PBEsol predicts that the (321) surface of Ti4WIr3 [Im-3m] has a surface formation energy of 2.72 J/m2.
r²SCAN gives a Ru2Ni5(221) slab [C2/c] a surface formation energy of 2.36 J/m2.